First-principles data

- cubic Cu (Fm3̄m, no. 225), substitutional-interstitial V-C pair (V on the Cu site), supercell of 108 sites, pair distance 4.06 Å, 1 shared host neighbour, C with 6 neighbouring Cu: r2SCAN meta-GGA minimum C-Cu distance 1.89 Å